1. reaction SiH3CH3* → CH3* + SiH3* on Ni-terminated δ-Ni2Si(100) (axes b < a < c) precovered with 2.9 PF3 per nm², A = 1.05 nm²: RPBE//rev-vdW-DF2 (remark: not checked against measurements; it may split as it lands; the layer rearranges into a higher form than its reference, and a lower one may exist) reaction energy E_rxn, non-interacting separate adsorbates 0.39 eV
2. alpha-quartz silica [P3221], S_O–V_O center, charge -1, spin 1/2, about C1 symmetry, nucleus: Si with 3 O at 1.62 to 1.63 Å and 1 S at 2.07 Å, 3.59 Å from the atom with the most spin: r²SCAN on HSE06 geometries (remark: a lower, rearranged state exists) N↑ − N↓ in the atom's Voronoi cell 0.010 electrons
3. H interstitial in 1:1:1 (In:Ga:Mg) amorphous In-Ga-Mg oxide, 154-atom supercell, sample 6, EF at the CBM, referenced to ½H2: DD-PBE0 (remark: a learned potential made the glass; the activation energy is too high, to judge by measurements on In-Ga-Zn oxides) formation plus migration energy for long-range diffusion, from the lowest-energy site, charge state +1 1.15 eV
4. clean GaAs (110), reaction Sb(CH3)3(g) → Sb(CH3)2* + CH3* (dissociative adsorption; Sb(CH3)2 goes to the As atom and CH3 to the Ga atom) at two bonded surface atoms (bare Ga and bare As), surface supercell of 1.35 nm²: r²SCAN+rVV10 d(Sb–As) at the TS (bond formed) 3.08 Å, d(C–Ga) at the TS (bond formed) 2.09 Å, TS bond length of the Sb–C bond that is cleaved 2.80 Å, minimum possible magnitude of the imaginary frequency at the saddle point 171 cm^-1
5. gaseous RhCp(thf), name: (cyclopentadienyl)(tetrahydrofuran)rhodium: G0W0@ωB97X-D3(BJ)//ωB97X-D3(BJ) (remark: not checked against measurements) ionisation energy of occupied level 13, counted from the highest, degenerate levels grouped 13.0 eV, ionisation energy of occupied level 14, counted from the highest, degenerate levels grouped 13.2 eV, ionisation energy of occupied level 15, counted from the highest, degenerate levels grouped 13.2 eV, ionisation energy of occupied level 16, counted from the highest, degenerate levels grouped 14.6 eV, ionisation energy of occupied level 17, counted from the highest, degenerate levels grouped 15.2 eV, ionisation energy of occupied level 18, counted from the highest, degenerate levels grouped 16.2 eV
6. amorphous 3:2:1 indium-gallium-zinc oxide, In atom (bonded to 5 O; to 6 O without the defect; 2.42 Å from the defect) at an O vacancy (charge +2; the missing O was bonded to 2 In and 1 Ga; nearest metals Ga at 2.1 Å, In at 2.4 Å, In at 2.4 Å, In at 3.5 Å and Ga at 3.7 Å): HSE06 on r²SCAN geometries (remark: such values missed their lab check, which had only other elements; a learned potential made the glass) quadrupole coupling constant C_Q of ¹¹⁵In 292 MHz
7. amorphous In-Zn oxide (In:Zn = 1:5), O atom (bonded to 1 In and 3 Zn at 1.95 to 2.11 Å), defect-free, quenched sample 6: LAK on r²SCAN geometries (remark: such values missed their lab check; a learned potential made the glass) oxygen-17 quadrupolar coupling C_Q -2.51 MHz
8. dimerized Si(100) (2×1) with a monolayer of H, one on each dimer atom, C atom (in C5H7NiO2; bonded to H and 2 C) of the adsorbed product of the step Si-H* + Ni(acac)2 → Si-Ni(acac)* + Hacac, adsorbed at an areal density of 0.85/nm²: r²SCAN on r²SCAN+rVV10 geometries (remark: the product may have lower forms) atoms-in-molecules (AIM) charge on C in the ground state 0.05 e, Q_Bader of C (final state, incl. core-hole charge) -1.26 e, increase in the adsorbate's Bader electron population with the core hole (an overestimate of the charge transfer) 0.34
9. GeS2 (amorphous), reaction Ge-S + H2S → Ge-SH + H-S of one molecule with one Ge-S bond, one 2.14 Å bond screened for a low transition-state energy, first shell of attacked Ge: 3 S, of leaving S: 2 Ge at 100° from the bond, before the molecule is introduced: r²SCAN+rVV10 (remark: a learned potential made the glass) Bader atomic charge Q of the attacked germanium centre 1.31 e, atoms-in-molecules (AIM) net charge of the leaving sulfur -0.66 e
10. niobium disilicide (NbSi2) [P6222], Co_Si: RPBE on r²SCAN geometries (remark: not checked against measurements) Co impurity formation energy, referenced to bulk Co and bulk Si 1.33 eV
11. aqueous [Ga(C9H6NO)(H2O)4]²⁺ ion, octahedral, singlet, ligand bound by 1 phenolic O and 1 ring N; ligand, in any protonation state: 8-hydroxyquinolinate: ωB97M-V/SMD//B3LYP-D4 with no outer waters intrinsic atomic orbital partial charge on gallium 1.34 e, intrinsic atomic orbital charge on the 8-hydroxyquinolinate ligand -0.30 e, average H2O ligand charge (IAO) 0.24 e, net atomic charge of the most positive H from IAO population analysis 0.454 e
12. elementary step HfI3* → HfI2* + I* at the Hf/N-terminated (100) surface of HfN: rev-vdW-DF2 (remark: this method puts whole depositions too far uphill) reaction energy E_rxn, non-interacting separate adsorbates -0.07 eV
13. V_O–H complex near the Si(001)/HfO2 interface, 6.5 Å from the upper (001) face of Si, interface 1, into amorphous HfO2: HSE (remark: one site in one model) total spin magnetisation in charge state +1 0.00 Bohr magnetons, minimum bond length at the H atom (H–Hf bond), charge state +1 2.049 Å, IAO-based partial atomic charge on H at total charge +1 -0.29 e
14. intermetallic Ni2Al3 [P-3m1], vacancy-assisted Sb migration, starting from Sb_Ni + V_Ni, lowest-energy pair with Sb moved to the Al site: r²SCAN (remark: this method missed its lab check; may not be converged with the cell's size; an upper bound) activation energy for diffusion with a frozen-in vacancy concentration 1.32 eV
15. SiO2 on GaN(1-100), O vacancy (charge +2; 5.5 Å into the amorphous SiO2 from the interface; nearest its centre are Si at 2.0 Å, O at 2.4 Å and O at 2.4 Å) in a stack: PBEsol on HSE06 geometries (remark: atoms' shifts narrowly missed their lab check; one small model of the interface) initial-state Si 2p binding energy shift due to the defect, for a single atom 2.0 Å from the defect centre 3.03 eV, defect-induced initial-state O 1s binding-energy shift for one atom 2.4 Å from the defect center (3rd highest value among 3 site types at that distance) 1.65 eV, defect-induced O 1s XPS binding energy shift in the initial-state approximation for an atom located 2.4 Å from the center of the defect, ranked 2nd of the 3 types there in descending order of value 2.16 eV, defect-induced O 1s core-level binding energy shift (initial-state approximation, single atom at 2.4 Å from the defect centre, highest-valued of 3 groups there) 2.86 eV, initial-state O 1s binding energy shift due to the defect, for a single atom 2.5 Å from the defect centre 2.74 eV, initial-state Si 2p binding energy shift due to the defect, for a single atom 2.7 Å from the defect centre 2.56 eV
16. interfacial diffusion of Zn at the Cu(111)/TaN(0001) coincidence interface with Ta-terminated WC-type TaN, 4:3 lattice match, 30° rotation, strains of -0.6% and -0.6% in TaN: RPBE (remark: the same calculation in r2SCAN missed its lab check; an idealized interface) segregation energy relative to the most stable site in bulk Cu (negative = favourable) -0.05 eV